Simulation summary

## Al diffusion along the Σ7(321)[-111] STGB in fcc Rh
GGA-PBEsol results
remark: the same calculation in r2SCAN missed its lab check
solute segregation energy from the preferred site in bulk rhodium (negative for binding): -0.19 eV